Calculated properties

Fe4 La3 O12 Y1 (#6); r²SCAN+U; calculated bandgap: 2.68 eV